DFT-r2SCAN predicts that an O atom (bonded to 1 In and 2 Ga; 3.52 Å from the defect) at an O vacancy with one H 3.4 Å away (charge -1; as H on metal; the missing O was bonded to 3 In and 1 Ga; the metals nearest to the vacant site are In at 1.5 Å, In at 2.0 Å, Ga at 2.2 Å, In at 3.3 Å and Ga at 3.6 Å) in In-Ga-O in the amorphous phase (In:Ga at. ratio 1:1) (remark: such values missed their lab check; a learned potential made the glass; metals trap two of the electrons, and in HSE06 such forms are almost never as stable as charge +1) has a quadrupole coupling C_Q of ¹⁷O of 4.57 MHz and a field-gradient asymmetry η of 0.32.

DFT-r2SCAN predicts that an O atom (bonded to 2 Ga and 1 Zn; 2.93 Å from the defect) at an O vacancy (charge +2; the missing O was bonded to 2 Ga and 1 Zn; nearest metals Zn at 2.1 Å, Ga at 2.3 Å, Ga at 2.9 Å, Ga at 3.0 Å and Zn at 3.7 Å) in amorphous In-Ga-Zn-O (In:Ga:Zn = 1:2:1) (remark: such values missed their lab check; a learned potential made the glass) has a quadrupole coupling C_Q of ¹⁷O of 5.14 MHz and a field-gradient asymmetry η of 0.52.

DFT-r2SCAN predicts that an O atom (bonded to 1 In and 2 Zn; 3.25 Å from the defect) at an O vacancy (charge +2; the missing O was bonded to 3 In and 1 Zn; nearest metals In at 2.3 Å, In at 2.4 Å, In at 2.7 Å, Zn at 2.8 Å and Zn at 3.2 Å) in In-Zn-O in the amorphous phase (In:Zn at. ratio 1:5) (remark: such values missed their lab check; a learned potential made the glass) has a quadrupole coupling C_Q of ¹⁷O of 4.68 MHz and a field-gradient asymmetry η of 0.29.

DFT-r2SCAN gives an O atom (bonded to 4 Zn; 3.73 Å from the defect) at an O vacancy holding two H (charge +2; as one H on metal and a hydroxyl; the missing O was bonded to 1 Ga and 3 Zn; nearest metals Zn at 1.9 Å, Zn at 2.0 Å, Zn at 2.3 Å, Ga at 3.1 Å and Zn at 3.4 Å) in amorphous In-Ga-Zn-O (In:Ga:Zn = 2:1:3) (remark: such values missed their lab check; a learned potential made the glass) a quadrupole coupling C_Q of ¹⁷O of -1.47 MHz and a field-gradient asymmetry η of 0.30.